| compound | symmetry | system | functional | remark | result |
|---|---|---|---|---|---|
| Ti10ZnSb5 | C2 | neutral vacant titanium site (15-fold site), 32-atom cell, chemical potentials of the pure elements | r²SCAN | - | ΔEf 1.68 eV |
| tetragonal Pt3Al | P4/mbm | - | MS1 | doubtful | DOS near EF (about ±0.4 eV) 0.504 states/eV per atom |
| MgGa2Se3Te | C2 | - | LDA | - | direction-averaged hole mass mh (harmonic mean) 0.309 m_e |
| V16CdIr15 | I4/mmm | - | HSE06 | - | DOS near EF (about ±0.4 eV) 0.609 states/eV per atom |
| CsBiSTe | R3m | (11-20) surface, 13.0 Å film | PET-OMat-S (machine-learned potential) | - | surface energy per unit area 0.15 J/m² |
| RhPt(110) | I4_1/amd | slab thickness = 8.2 Å | PBEsol | - | E_vac − EF 5.09 eV |
| Ru2CoCuAl2(110) | P4/mmm | slab thickness = 4.1 Å | r²SCAN | - | DOS near EF (about ±0.2 eV) 0.860 states/eV per atom; spin polarization near the Fermi level -35.21 %; maximum site-projected spin moment 1.336 μ_B |
| PtAuGa2 | - | (110) thin film, thickness t ≈ 9 Å (ordered-cell indices) | HSE06 | - | calculated bandgap 0.00 eV |
| W2Se3Te | P-6m2 | neutral W vacancy (site 3 of 3), 36-atom cell, from the pure elements | TM | doubtful: it includes the strain energy of another functional's geometry | ΔEf 5.03 eV |
| HfPt2O6 | P-31m | neutral Hf interstitial, 27-atom cell, from the pure elements | OFR2 | doubtful: it includes the strain energy of another functional's geometry | ΔEf -2.95 eV |
| seligmannite CuPbAsS3 | - | neutral hydrogen at an interstitial site, 24-atom cell, chemical potentials of the pure elements | SCAN+rVV10 | doubtful: it includes the strain energy of another functional's geometry | ΔEf 0.78 eV |
| Ni3Fe | Cm | neutral oxygen at an interstitial site, 32-atom simulation cell, Ni-rich chemical potentials | PBEsol | - | ΔEf 0.22 eV |
| AgIn5(110) | P4/mmm | slab thickness = 4.6 Å | r2SCAN+rVV10 | - | surface energy per unit area 0.69 J/m² |
| BaLaTe2 | P4/mmm | neutral barium antisite on the lanthanum site, simulation box of 32 atoms | r²SCAN | doubtful | DOS near EF (about ±0.4 eV) 0.536 states/eV per atom |
| VPd | P4/nmm | - | LDA | - | calculated bandgap 0.00 eV |
| MgCo6P4 | P-6m2 | arsenic-on-phosphorus substitution (9-fold site), substitution level 1/12 | PET-OMAD-S (machine-learned potential) | - | ΔE_sub 1.61 eV |
| Sc2Se | Pnma | - | r2SCAN+D3(BJ)-ATM | - | E_f -1.20 eV atom⁻¹ |
| ScBiS2 | C2/c | (010) surface, 5.5 Å film | r²SCAN | - | electron affinity 4.34 eV |
| HfPt6Ag | P4/mmm | neutral vacant hafnium site, simulation box of 32 atoms | r²SCAN | - | DOS near EF (about ±0.4 eV) 0.820 states/eV per atom |
| β-magnesium molybdate | - | indium-on-magnesium substitution (site 1 of 2), substitution level 1/4 | r²SCAN | - | net spin magnetic moment per cell 1 μ_B; maximum site-projected spin moment 0.227 μ_B |
| ScPdNiGa | F-43m | (110) surface, 4.3 Å film | HSE06 | - | calculated bandgap 0.00 eV |
| ordered In3Se3.5S0.5 | C2/m | closely spaced dopants | PET-OMAD-S (machine-learned potential) | doubtful: it includes the strain energy of another functional's geometry | pair binding energy (negative = bound) -0.004 eV |
| LiBaBi | P4/nmm | neutral vacant barium site, 24-atom cell, chemical potentials of the pure elements | HSE06 | doubtful | ΔEf 3.72 eV |
| Mg4Ta3MnN8 | R-3m | - | r²SCAN | - | DOS near EF (about ±0.4 eV) 0.254 states/eV per atom; spin polarization near the Fermi level 31.40 %; maximum site-projected spin moment 3.973 μ_B |